Calculated properties

[RPBE] Zr4N3 (space group C2/m), compare: mixture: V0 (RPBE) = 14.15 A^3/atom, formation energy computed using the RPBE functional = -1.382 eV per atom